DFT results

Crystal & Symmetry & System & Functional & Remark & Result \\
\hline
the gas-phase reaction SnFCl3 → SnCl3 + F & - & - & PBE0-D3(BJ) & - & ΔH_diss(298 K) of the bond 433.2 kJ/mol; entropy of reaction at 298 K and 1 bar 141 J/(mol K) \\
a-HfO2-coated a-InGa3Zn2O8 & - & O atom (bonded to 2 Ga at 1.87 to 1.89 Å, 1 Zn at 2.13 Å and 1 In at 2.48 Å; 2.8 Å from the defect's centre; 5.0 Å into the amorphous InGa3Zn2O8 from the interface) at an O vacancy (charge +2; 2.5 Å into the amorphous InGa3Zn2O8 from the interface) in a stack & PBEsol ΔSCF on HSE06 geometries & atoms' shifts narrowly missed their lab check; one small model of the interface; includes a wider rearrangement of the stack & O 1s binding energy shift with respect to the same atom without the defect 0.84 eV; initial-state part of the defect-induced O 1s BE shift (same atom, with vs. without the defect) 1.04 eV; final-state component of the O 1s CLS vs. the same atom in the defect-free cell -0.20 eV \\
gaseous Ir(CO)(PF3)⁻ & - & anion of: carbonyl(trifluorophosphine)iridium & ωB97M-V//ωB97X-D3(BJ) & - & spin multiplicity of the ground state 1 \\
nitrogen incorporated in place of oxygen in an amorphous oxide of In, Ga and Zn in the atomic ratio 1:3:2 & - & at an O site originally bonded to Ga at 1.84 Å, Zn at 1.88 Å, In at 2.22 Å & HSE06 hybrid DFT & a learned potential made the glass; not checked against measurements, and a related check on crystals missed; a single hole may be bound too weakly; one site in one model & trap depth Ec − Et (0/1+) 1.72 eV; trap depth Ec − Et (1-/0) 1.40 eV; trap level Et − Ev (0/1+) 1.22 eV; trap level Et − Ev (1-/0) 1.54 eV \\
the reaction SiH2CH3* → CH3* + SiH2* on Si-terminated Mo3Si(110) & - & - & harmonic transition-state theory on r²SCAN+rVV10//rev-vdW-DF2 & the same calculation in rev-vdW-DF2 missed its lab check on barriers & log10 of the rate constant of the forward reaction in s⁻¹ at 200 °C 0.6; log10 of the rate constant of the forward reaction in s⁻¹ at 300 °C 2.7; log10 of the rate constant of the forward reaction in s⁻¹ at 400 °C 4.1; log10 kb (s⁻¹ per site, unit coverages) at 300 °C 5.1 \\
ionizing electron–Mo(CO)4(N2) collision producing Mo(CO)4 + N2⁺ + 2e in the gas phase & - & - & B2GP-PLYP-D3(BJ)//ωB97X-D3(BJ) & not checked against measurements & 0 K thermochemical limit for the reaction 16.47 eV \\
acetylacetone (enol) adsorbed on bare RuAl(110) & - & coverage 1.00 per nm², intact & r²SCAN+rVV10 & - & min. d(C–Ru), adsorbate C to surface Ru 2.16 Å; min. d(O–Al), adsorbate O to surface Al 1.86 Å; min. d(H–Ru), adsorbate H to surface Ru 1.82 Å; largest adsorption-induced change in C-O bond length 0.142 Å; largest adsorption-induced change in C-H bond length 0.112 Å; maximum change in C–C bond length upon adsorption 0.052 Å \\
gas-phase dissociation CoCp(OH2)⁺ → Co(OH2) + Cp⁺ & - & - & ωB97M-V//ωB97X-D3(BJ) & not checked against measurements & dissociation energy at 0 K 5.70 eV \\
amorphous indium zinc oxide (1:5 In:Zn) with one O replaced by N & - & mean over 5 sites with 4 Zn around the replaced O & HSE06 hybrid DFT & a learned potential made the glass; not checked against measurements, and a related check on crystals missed; the RPA puts such levels lower in energy & trap depth Ec − Et (1-/1+) 0.57 eV \\
the reaction SiCl2CH3* → SiClCH3* + Cl* on Si-terminated TaSi2(10-12) & - & - & rev-vdW-DF2 & this method missed its lab check & forward activation barrier from the adsorbed reactant 0.16 eV \\
GaAl7N8 & Cm & As on Al's site, an ordered alloy, on the 2a site with 4 N neighbours at a mean 1.90 Å & r²SCAN with HSE06 band edges & a charge may not be stable; the host's gap may be too narrow & trap level Et − Ev (1-/0) 4.54 eV; trap depth Ec − Et (1-/0) 0.69 eV; trap level Et − Ev (2-/1-) 4.60 eV; trap depth Ec − Et (2-/1-) 0.63 eV \\
SnS-structured monolayer SnTe & - & at +2% strain along the armchair axis with the other axis held, relaxed from a polar start & r²SCAN+rVV10 & not checked against measurements & distance from 5-fold coordinated tin to the nearest tellurium atom 2.90 Å; maximum Sn–Te bond length for Sn with coordination number 5 3.47 Å \\
boron nitride (BN) & F-43m & boron self-interstitial, charge +2, spin 1/2, about C3v symmetry, nucleus: B with 4 N at 1.47 to 1.71 Å and 1 B at 1.72 Å, 1.72 Å from the atom with the most spin, mean of 3 alike & HSE06 hybrid DFT & this charge is never the stable one; in a test radical the isotropic part was over 25% off the all-electron value & isotropic hyperfine parameter a for ¹¹B -6.16 MHz; A_dip(¹¹B) (A∥ = A_iso + 2A_dip) 3.88 MHz \\
reaction of adsorbed cyclo[C(CC)CCHCHCHCH] with adsorbed O to adsorbed cyclo[C(CC)CCCHCHCH] and OH on Ru(10-15) & - & - & rev-vdW-DF2 & not checked against measurements & ΔrE for separately adsorbed species 0.42 eV \\
Nb(CH3)3Cl2* + SiCl3* → Nb(CH3)3Cl* + SiCl4* on NbSi2(10-12) (Si termination) & - & - & r²SCAN+rVV10//rev-vdW-DF2 & this method puts whole depositions too far uphill & ΔrE for separately adsorbed species 0.30 eV \\
gas-phase reaction TiCp(NMe2)3 + HF → TiF(NMe2)3 + CpH & - & - & r²SCAN-D4//PBE0-D3(BJ) & not checked against measurements; the barrier from the reactants' complex may be much higher & enthalpy of activation at 298 K (one step, relative to separated reactants) 18.2 kJ/mol \\
capture of a free electron by vapor-phase SeH(NH2) with dissociation to SeH⁻ + NH2 & - & - & PBE0-D3(BJ)//ωB97X-D3(BJ) & not checked against measurements & 0 K thermochemical limit for the reaction 0.24 eV \\
5-atom Al cluster on hydroxylated α-Al2O3(0001), with 15.3 bridging OH per nm² & - & lowest form found, unreacted with the surface & r²SCAN+rVV10 & this method missed its lab check; rests on an intact structure that is metastable against reacting with the surface & energy per atom to break the cluster up completely into isolated adatoms on the surface 1.18 eV; E_form per atom (vs. bulk metal) 1.24 eV; binding energy per atom relative to free atoms (positive = bound) 2.50 eV; fragmentation energy, N → 3 + 2 atoms, both fragments adsorbed 2.72 eV \\
nitrogen incorporated in place of oxygen in an amorphous oxide of In, Ga and Zn in the atomic ratio 4:2:3 & - & at an O site originally bonded to In at 2.07 Å, In at 2.10 Å, In at 2.17 Å & DD-PBE0 & a learned potential made the glass; not checked against measurements, and a related check on crystals missed; one site in one model & trap depth Ec − Et (1-/1+) 0.82 eV; trap level Et − Ev (1-/1+) 2.24 eV \\
NH/Mo5Si3(110) adlayer system with Si termination & - & 1.01 nm² cell & rev-vdW-DF2 & not checked against measurements & E_f per adsorbate at 1.0 nm⁻² (average, referenced to NH3(g) and H2(g)) -0.91 eV; E_f per adsorbate at 4.0 nm⁻² (average, referenced to NH3(g) and H2(g)) -0.73 eV; E_f per adsorbate at 6.0 nm⁻² (average, referenced to NH3(g) and H2(g)) -0.64 eV; E_f per adsorbate at 8.0 nm⁻² (average, referenced to NH3(g) and H2(g)) -0.60 eV; E_f per adsorbate at 9.9 nm⁻² (average, referenced to NH3(g) and H2(g)) -0.51 eV \\
AlTiN2 & I41/amd & silver-on-titanium substitution, an ordered alloy & RPBE on r²SCAN geometries & not checked against measurements & E_sol(Ag), μ_Ag = E_bulk(Ag), μ_Ti = E_bulk(Ti) 6.14 eV \\
copper–molybdenum neutral-atom pair in isolation & - & lowest electronic state found & scalar-relativistic r²SCAN & - & ΔE from the lowest to the next-lowest electronic configuration found at R = 0.35 Å 0.96 eV; ΔE from the lowest to the next-lowest electronic configuration found at R = 0.4 Å 0.60 eV; ΔE from the lowest to the next-lowest electronic configuration found at R = 0.45 Å 0.13 eV; ΔE from the lowest to the next-lowest electronic configuration found at R = 0.5 Å 0.11 eV; ΔE from the lowest to the next-lowest electronic configuration found at R = 0.6 Å 0.73 eV; ΔE from the lowest to the next-lowest electronic configuration found at R = 0.7 Å 0.66 eV \\
ionizing electron–RhCl(NH2) collision producing RhCl + NH2⁺ + 2e in the gas phase & - & - & PBE0-D3(BJ)//ωB97X-D3(BJ) & not checked against measurements; a ground state's spin is unsure & 0 K thermochemical limit for the reaction 13.52 eV \\
e + SnCl2I2 → I + SnCl2I+ + 2e (dissociative ionization, gas phase) & - & - & CCSD(T)//ωB97X-D3(BJ) & not checked against measurements & 0 K thermochemical limit for the reaction 10.60 eV \\